Calculations on tetragonal ScLa<sub>2</sub>Y (space group P4/mmm, No. 123) with HSEsol yield a volume of 33 A^3/atom.